Computed values

When Ir(EtCp)(chd) adsorbed on Ir(211) precovered with 1.6 (EtCp) per nm² (1.82 nm² cell, chd: 1,3-cyclohexadiene) is calculated with RPBE//rev-vdW-DF2 (remark: the same calculation in rev-vdW-DF2 missed its lab check on clean surfaces; it binds differently on the clean surface), the adsorption energy penalty vs. the clean surface (positive = weaker binding) is 3.08 eV.
When gaseous TiCl3(NC4H8) (name: trichloro(pyrrolidino)titanium) is calculated with ωB97X-D3(BJ), the E_ZPE is 3.391 eV.